First-principles data

H₂MnOCl₂ [Pnma, orthorhombic], N incorporated on the O sublattice (NO), 1 in 8 by r²SCAN -> unit cell dimension a 9.000 Å, b lattice parameter 3.667 Å, unit cell dimension c 11.56 Å, average bond length at the dopant site (2 nearest neighbors) 1.022 Å, relative change in volume per atom -0.496 %
La2Pt3ZnSn4 [P-4m2] by r²SCAN -> unit cell dimension a 4.556 Å, unit cell dimension c 10.98 Å, density 10.23 g/cm³, ⟨d_NN⟩ 2.814 Å, average distance between Zn and its 4 nearest neighbours 2.702 Å
Ti₅TaN₆ [C2/m, monoclinic] by r²SCAN -> unit cell dimension a 5.221 Å, b lattice parameter 9.050 Å, unit cell dimension c 5.222 Å, density 7.200 g/cm³, ⟨d_NN⟩ 2.112 Å, conventional unit cell angle β 109.5 deg
Ba4Ag2Ga [R-3m], Pt substituting for Ag, 1 in 8 by r²SCAN -> unit cell dimension a 5.764 Å, unit cell dimension c 27.90 Å, average bond length at the dopant site (8 nearest neighbors) 3.377 Å, relative change in volume per atom -1.764 %
Mn₂Co₄Ga₂C, (101)-oriented film, about 8 Å thick (on the ordered crystal's own axes) by GGA-PBEsol -> unit cell dimension a 5.276 Å, b lattice parameter 8.710 Å, ⟨d_NN⟩ 2.019 Å, thickness between the outermost atoms 6.780 Å
SnGeTe₃, In incorporated on the Ge sublattice (InGe) in a sheet, 1 in 6 by r²SCAN -> unit cell dimension a 7.209 Å, thickness between the outermost atoms 4.044 Å, average bond length at the dopant site (4 nearest neighbors) 2.720 Å, relative change in area per atom 0.737 %
Cd8Se3Te5 [Cm] by r²SCAN -> unit cell dimension a 9.044 Å, b lattice parameter 18.09 Å, unit cell dimension c 7.831 Å
TiMo₃S₂Se₆ [P3m1, trigonal], Bi incorporated on the Mo sublattice (BiMo) (site 2 of 3), 1 in 12 by r2SCAN+rVV10 -> unit cell dimension a 3.357 Å, unit cell dimension c 25.57 Å, average bond length at the dopant site (6 nearest neighbors) 2.741 Å, relative change in volume per atom 2.422 %
MnCo2Ge [Fm-3m], Cu substituting for Ge, 1 in 8 by r²SCAN -> unit cell dimension a 5.688 Å, average bond length at the dopant site (8 nearest neighbors) 2.458 Å, relative change in volume per atom 0.141 %
In₆AlSb₇ [I-4m2, tetragonal], Ge incorporated on the In sublattice (GeIn) (site 1 of 3), 1 in 12 by r²SCAN -> unit cell dimension a 4.592 Å, unit cell dimension c 45.41 Å, average bond length at the dopant site (4 nearest neighbors) 2.743 Å, relative change in volume per atom -0.366 %
Co₅Se₈ [F-43m, cubic] by r²SCAN -> unit cell dimension a 9.810 Å, density 6.519 g/cm³, ⟨d_NN⟩ 2.293 Å, minimum distance between any two atoms 2.247 Å
SrRuSi₃ [I4mm, tetragonal], As incorporated on the Si sublattice (AsSi) (4-fold site), 1 in 27 by r²SCAN -> unit cell dimension a 4.258 Å, unit cell dimension c 10.07 Å, average bond length at the dopant site (4 nearest neighbors) 2.551 Å, relative change in volume per atom 0.637 %
Ti₂NbCN₂ [I4/mmm, tetragonal] by r²SCAN -> unit cell dimension a 3.066 Å, unit cell dimension c 12.95 Å
TiVO₄, (110)-oriented film, about 14 Å thick ({112} on the underlying tetragonal axes) by GGA-PBEsol -> unit cell dimension a 5.288 Å, b lattice parameter 5.388 Å, ⟨d_NN⟩ 1.816 Å, thickness between the outermost atoms 13.39 Å
Al₄Ni₃Ag [P-4m2, tetragonal] by GGA-PBEsol -> unit cell dimension a 3.689 Å, unit cell dimension c 7.748 Å, density 6.172 g/cm³, ⟨d_NN⟩ 2.509 Å, average distance between Al and its 12 nearest neighbours 2.660 Å
Y₆Ru₅Ag [Immm, orthorhombic] by r²SCAN -> unit cell dimension a 4.849 Å, b lattice parameter 6.885 Å, unit cell dimension c 14.46 Å, density 7.887 g/cm³, ⟨d_NN⟩ 2.918 Å, minimum distance between any two atoms 2.905 Å
orthorhombic Ba₂In₂O₅, Si incorporated on the In sublattice (SiIn) (6-fold site), 1 in 8 by r²SCAN -> unit cell dimension a 17.28 Å, b lattice parameter 5.912 Å, unit cell dimension c 5.828 Å, average bond length at the dopant site (6 nearest neighbors) 1.992 Å, relative change in volume per atom -2.919 %
TaNbCN [P3m1, trigonal], Pb incorporated on the Ta sublattice (PbTa) (next to 6 C), 1 in 12 by r²SCAN -> unit cell dimension a 3.040 Å, unit cell dimension c 16.56 Å, average bond length at the dopant site (6 nearest neighbors) 2.358 Å, relative change in volume per atom 1.517 %
WRu₄Al₃ [I4/mmm, tetragonal] by r²SCAN -> unit cell dimension a 4.263 Å, unit cell dimension c 12.03 Å
Ni₂ZrGe₂ [P4/nmm, tetragonal], Ga incorporated on the Ge sublattice (GaGe) (5-fold site), 1 in 16 by r²SCAN -> unit cell dimension a 3.841 Å, unit cell dimension c 9.900 Å, average bond length at the dopant site (5 nearest neighbors) 2.345 Å, relative change in volume per atom 0.113 %
CoPd₂Ni [P-6m2, hexagonal], Pt incorporated on the Ni sublattice (PtNi), 1 in 9 by r²SCAN -> unit cell dimension a 2.678 Å, unit cell dimension c 8.547 Å, average bond length at the dopant site (12 nearest neighbors) 2.707 Å, relative change in volume per atom 0.964 %
Al₄TiGeO₁₀ [Amm2, orthorhombic] by HSE -> unit cell dimension a 9.548 Å, b lattice parameter 3.576 Å, unit cell dimension c 9.333 Å
Pt₅Al [Cmmm, orthorhombic], Co incorporated on the Pt sublattice (CoPt) (site 1 of 3), 1 in 30 by r²SCAN -> unit cell dimension a 3.901 Å, b lattice parameter 11.67 Å, unit cell dimension c 3.911 Å, average bond length at the dopant site (12 nearest neighbors) 2.690 Å, relative change in volume per atom -0.619 %
Zr2B [C2/m] by r²SCAN -> unit cell dimension a 12.65 Å, b lattice parameter 3.264 Å, unit cell dimension c 5.007 Å, density 6.311 g/cm³, ⟨d_NN⟩ 2.312 Å, conventional unit cell angle β 100.4 deg